DFT results

gaseous TaMe5, name: pentamethyltantalum; ωB97M-V//ωB97X-D3(BJ); E(cation//rearranged cation) − E(cation//neutral): -1.34 eV; anion relaxation energy (E_relaxed − E_neutral geometry): -0.21 eV